When full-Heusler YPd₂Sn is calculated with PBEsol + SOC, the phonon energy at which the cumulative resistivity at 77 K reaches 50% of its total is 3.7 meV.